Calculated properties

Within r²SCAN+rVV10, monoclinic K3BiO (No. 11) is found to have a density of 3.62 g/cm³, an energy above competing phases of 21 meV/atom and a cohesive energy of 2.61 eV/atom. tetragonal FeCoAl2 (No. 139) was studied in r2SCAN meta-GGA, where its density equals 5.88 g/cm³, its energy above competing phases equals 25 meV/atom, its cohesive energy equals 4.51 eV/atom and its states at Fermi level equals 0.22 per eV per atom. Within r²SCAN, against HSE06's band edges, F substituting for O in monoclinic Al2Si2O7 (No. 15) is found to have a defect's donor level, below the conduction-band bottom of 1.90 eV, a defect's acceptor level, above the valence-band top of 5.28 eV and a depth of F's deepest level of 1.90 eV. the hexagonal MnRhP(20-21) surface (No. 189) was studied in r2SCAN meta-GGA, where its surface energy equals 1.41 J/m2. Within r²SCAN+rVV10, the rhombohedral MgWN2(01-15) surface (No. 160) (remark: may be polar) is found to have a surface energy of 3.10 J/m2. Within r²SCAN+rVV10, orthorhombic osmium ditelluride (OsTe2) (No. 58) is found to have a density of 10.71 g/cm³, an energy above competing phases of -157 meV/atom and a cohesive energy of 4.63 eV/atom. Within r²SCAN+U, monoclinic Ca7Cu16PdO32 (No. 3) (remark: the magnetic order is undecided) is found to have a magnetic moment of 0.02 μB/atom. cubic KNa7 (No. 225) was studied in r2SCAN meta-GGA, where its density equals 0.99 g/cm³, its energy above competing phases equals 25 meV/atom, its cohesive energy equals 1.02 eV/atom and its states at Fermi level equals 0.49 per eV per atom. Within r2SCAN meta-GGA, tetragonal Cu4SiP11 (No. 81) is found to have a bulk modulus of 102 GPa. Within DFT (PBEsol), trigonal BaZr6C3O6 (No. 162) is found to have a density of 5.54 g/cm³, an energy above competing phases of 92 meV/atom and a states at Fermi level of 0.18 per eV per atom. KTi2VSb5 (Cmmm) was studied in r²SCAN+rVV10, where its density equals 5.48 g/cm³, its energy above competing phases equals 41 meV/atom, its cohesive energy equals 3.72 eV/atom and its states at Fermi level equals 0.44 per eV per atom. tetragonal KCa2Y2Mg2Co6Si6 (No. 139) was studied in r²SCAN+rVV10, where its bulk modulus equals 55 GPa. the cubic Pt9As6Te2(331) surface (No. 225) was studied in r²SCAN+rVV10, where its surface energy equals 0.96 J/m2. Within r2SCAN meta-GGA, hexagonal Co5Ge (No. 189) is found to have a shear modulus of 80 GPa and a Young's modulus of 212 GPa. monoclinic MgSnO2(OH)2 (No. 12) was studied in r²SCAN+rVV10, where its volume equals 9.9 Å³/atom. orthorhombic CuTa3S6 (No. 36) was studied in r2SCAN meta-GGA, where its formation energy equals -1.08 eV/atom. calcite calcium carbonate (No. 167) was studied in r²SCAN+rVV10, where its formation energy equals -2.48 eV/atom. In the lab, CaCO3 (R-3c) shows a formation enthalpy of -1206.9 kJ/mol (calcite, 298 K). tetragonal In7Ga8SbP16 (No. 121) was studied in r²SCANh, where its volume equals 23.1 Å³/atom. Within DFT (PBEsol), orthorhombic Cu24Ge7Se (No. 44) is found to have a shear modulus of 47 GPa and a Young's modulus of 127 GPa. monoclinic Ca2UN3 (No. 12) was studied in r2SCAN meta-GGA, where its density equals 6.66 g/cm³, its energy above competing phases equals -52 meV/atom and its cohesive energy equals 5.58 eV/atom. Within r2SCAN meta-GGA, tetragonal Zr2N (No. 141) is found to have a shear modulus of 92 GPa and a Young's modulus of 234 GPa. As substituting for Se in monoclinic NaLaSe2 (No. 12) was studied in r²SCAN+rVV10, against HSE06's band edges, where its dopant acceptor level above the valence-band top equals 0.44 eV and its defect's deepest level, from the nearer band edge equals 0.44 eV. monoclinic SrLaBiZnO6 (No. 4) was studied in r2SCAN meta-GGA, where its bulk modulus equals 134 GPa. tetragonal ZnInGaSnN4 (No. 82) was studied in r2SCAN meta-GGA, where its magnetic moment equals 0.00 μB/atom.